Calculated properties

A sheet of PbSnI2Br2 was studied in HSEsol (remark: doubtful: it includes the strain energy of another functional's geometry), where its mixing energy relative to isostructural PbSnBr4 and PbSnI4 sheets equals 6.159 meV atom⁻¹.
Within PET-OMat-S (machine-learned potential), an ultrathin sheet of Sn2Pb2I7Br is found to have a mixing energy relative to isostructural PbSnBr4 and PbSnI4 sheets of 1.385 meV atom⁻¹.
Within DFT (PBE), an ultrathin sheet of Sn2Pb2I3Br5 (remark: doubtful: the cells may differ in a second way, such as a distortion that only some of them made, so their differences needn't come from the stated change) is found to have a mixing energy relative to isostructural PbSnBr4 and PbSnI4 sheets of 1.643 meV atom⁻¹.